| crystal | space group | system | theory | mean electron effective mass [m_e] |
|---|---|---|---|---|
| C$_{10}$H$_{10}$Br$_2$N$_2$ | P-1, triclinic | under 4 GPa pressure | DFT-LDA | 1.99 |
| Pb$_3$CdSSe$_3$ | Imm2, orthorhombic | uniaxially strained by +2% along [100], zero transverse strain | DFT (PBEsol) | 0.17 |
| cadmium tin zinc telluride Cd$_2$SnZn$_2$Te$_5$ | Cm, monoclinic | Cm ordering, 53% unlike pairs | DFT (PBEsol) | 0.52 |
| C$_{14}$H$_{12}$Br$_4$ | P-1, triclinic | under 0.5 GPa pressure | r2SCAN+D3(BJ)-ATM | 0.98 |